| compound | symmetry | theory | result |
|---|---|---|---|
| Sc$_{2}$Y$_{2}$BCl$_{5}$ | C2/m | r2SCAN | interband ε2 (0.5 eV) 3.4; interband ε2 (0.75 eV) 0.99; interband ε2 (1 eV) 0.69; interband ε2 (1.25 eV) 1.0; interband ε2 (1.5 eV) 3.5; interband ε2 (2 eV) 6.9 |
| Ti$_{2}$W intermetallic | P-3m1 | r2SCAN | interband ε2 (3 eV) 17; interband ε2 (5 eV) 13 |
| LaPt3Al2 | Cmcm | r2SCAN | interband ε2 (0.5 eV) 75; interband ε2 (0.75 eV) 51; interband ε2 (1 eV) 41; interband ε2 (1.25 eV) 38; interband ε2 (1.5 eV) 24; interband ε2 (2 eV) 16 |
| Ag$_{3}$Au$_{2}$In intermetallic | C2/c | r2SCAN | interband ε2 (3 eV) 7.4; interband ε2 (5 eV) 3.4 |
| NdFe2Ge2 | I4/mmm | r2SCAN | interband ε2 (3 eV) 10; interband ε2 (5 eV) 11 |
| ZrNi$_{5}$Zn$_{7}$ intermetallic | Imm2 | r2SCAN | interband ε2 (0.5 eV) 88; interband ε2 (0.75 eV) 64; interband ε2 (1 eV) 55; interband ε2 (1.25 eV) 32; interband ε2 (1.5 eV) 25; interband ε2 (2 eV) 20 |
| MoCrNiRu | Pmmm | r2SCAN | interband ε2 (0.5 eV) 84; interband ε2 (0.75 eV) 83; interband ε2 (1 eV) 80; interband ε2 (1.25 eV) 65; interband ε2 (1.5 eV) 54; interband ε2 (2 eV) 42 |
| HfPdSi | P-62m | r2SCAN | interband ε2 (0.5 eV) 42; interband ε2 (0.75 eV) 36; interband ε2 (1 eV) 33; interband ε2 (1.25 eV) 26; interband ε2 (1.5 eV) 21; interband ε2 (2 eV) 18 |